First-principles data

BEEF-vdW on rev-vdW-DF2 geometries predicts that an ordered monolayer of the carboxylic acid C11H5F17O2 (R-COOH → RCOO* + ½ H2, R = 1H,1H,2H,2H-perfluorodecyl) on bare WC(0001), ending in W (3.42 molecules per nm², 1 per cell) (remark: this kind of calculation missed its lab check; such changes were mostly too negative; a carboxylate has bent over, and binds through its carbon too) has a change in work function on coating of 0.50 eV.
BEEF-vdW on rev-vdW-DF2 geometries predicts that an ordered monolayer of the phosphonic acid C8H19O3P (R-PO(OH)2 → RPO3H* + H*, R = octyl, H* on a surface anion) on pristine (0001) surface of hexagonal La2O3 (4.99 molecules per nm², 2 per cell) (remark: this kind of calculation missed its lab check; such changes were mostly too negative; protons moved, so the layer isn't quite the equation's product; includes a rearrangement of the surface) has a change in work function on coating (the step in the vacuum level, with no band bending) of -0.01 eV.
BEEF-vdW on rev-vdW-DF2 geometries gives an ordered monolayer of the thiol C18H38S (R-SH → RS* + H*, R = octadecyl, H* on a surface anion) on bare tetragonal SrTiO3(001), SrO-ended (4.95 molecules per nm², 3 per cell) (remark: this kind of calculation missed its lab check; such changes were mostly too negative; protons moved, so the layer isn't quite the equation's product) a change in work function on coating (the step in the vacuum level, with no band bending) of 2.01 eV.
rev-vdW-DF2 gives an ordered monolayer of the phosphonic acid C11H25O4P (R-PO(OH)2 → RPO3H* + H*, R = 11-hydroxyundecyl, H* on a surface anion) on clean GaN(10-10) surface (2.43 molecules per nm², 2 per cell) (remark: this kind of calculation missed its lab check; such changes were mostly too negative; protons moved, so the layer isn't quite the equation's product) a change in work function on coating (the step in the vacuum level, with no band bending) of 1.77 eV.
optB88-vdW on rev-vdW-DF2 geometries gives an ordered monolayer of the phosphonic acid C11H25O3P (R-PO(OH)2 → RPO3H* + ½ H2, R = undecyl) on Pt(111) (clean surface) (3.75 molecules per nm², 1 per cell) (remark: this kind of calculation missed its lab check; such changes were mostly too negative; noisy by about 0.05 eV) a change in work function on coating of -1.68 eV.
r2SCAN+rVV10 on rev-vdW-DF2 geometries predicts that an ordered monolayer of the carboxylic acid C13H10O2 (R-COOH → RCOO* + ½ H2, R = biphenyl-4-yl) on Au(111) (clean surface) (4.58 molecules per nm², 2 per cell) (remark: this kind of calculation missed its lab check; such changes were mostly too negative; without the herringbone reconstruction) has a change in work function on coating of -1.05 eV.
r2SCAN+rVV10 on rev-vdW-DF2 geometries predicts that an ordered monolayer of the alkyne C10H18 (R-C≡CH → RCC* + ½ H2, R = octyl) on clean NiAl(110) surface (4.33 molecules per nm², 1 per cell) (remark: this kind of calculation missed its lab check; such changes were mostly too negative) has a change in work function on coating of -1.50 eV.
rev-vdW-DF2 predicts that an ordered monolayer of the sulfonic acid C6H6O3S (R-SO3H → RSO3* + H*, R = phenyl, H* on a surface anion) on adsorbate-free rutile-type SnO2(110) (2.33 molecules per nm², 1 per cell) (remark: this kind of calculation missed its lab check; sensitive to the slab's thickness; such changes were mostly too negative) has a change in work function on coating (the step in the vacuum level, with no band bending) of -1.42 eV.